Computed values

α-quartz SiO2, boron dopant on a silicon site adjacent to a sulfur dopant on an oxygen site (B_Si–S_O), charge 0, C1 symmetry, local vibrational mode: the 4th highest of 4, in a phonon gap / r²SCAN (remark: may lie within the host's longitudinal optical band) / modal KE fraction (nearby Si, 3rd highest value of 3): 0.04 / angle of the mode eigenvector to the crystallographic c axis at the defect's boron atom: 48 degrees
4H-SiC, chlorine dopant on a carbon site adjacent to an interstitial hydrogen atom (Cl_C–H_i), 4H polytype, charge +2, Cs symmetry, local vibrational mode: the 2nd highest of 3, a bend or wag of H across its bond to Si / r²SCAN (remark: the structure may be metastable in r2SCAN) / mode kinetic energy fraction on the defect H: 0.94 / angle of the mode eigenvector to the crystallographic c axis at the defect's hydrogen atom: 89 degrees
Si, substitutional antimony impurity adjacent to an interstitial nitrogen atom (Sb_Si–N_i), charge +1, Cs symmetry, local vibrational mode: the highest of 2 / r²SCAN / mode kinetic energy fraction on the defect N: 0.77 / kinetic energy fraction of the mode localized on a Si neighbor at 1.73 Å from the defect N: 0.08 / kinetic energy fraction of the mode localized on a Si neighbor at 1.74 Å from the defect N: 0.08 / kinetic energy fraction of the mode localized on a Si neighbor at 1.77 Å from the defect N: 0.06 / angle between ⟨111⟩ and the displacement of the defect N atom: 12 degrees
monoclinic HfO2 (#14), carbon dopant on an oxygen site adjacent to a tin dopant on a hafnium site (C_O–Sn_Hf), charge +4, at a 3-fold site of O, C1 symmetry, local vibrational mode: the 2nd highest of 3 / r²SCAN / mode kinetic energy fraction on the defect C: 0.71 / kinetic energy distribution (KED) fraction for the more strongly contributing of 2 O atoms located 1.30 Å from the defect C: 0.15 / fractional contribution to the mode's kinetic energy from the smaller contributor of 2 oxygen atoms 1.30 Å from the defect's carbon: 0.12